{"formula": "Hf3Zr3GeSb2", "sg": "P-62m", "xc": "DFT-r2SCAN", "resistivity–mean free path product along the worst axis [×10⁻¹⁶ Ω m²]": 53.2}
{"formula": "BaYSi4", "sg": "Pbam", "xc": "DFT-r2SCAN", "resistivity–mean free path product along the worst axis [×10⁻¹⁶ Ω m²]": 39.7}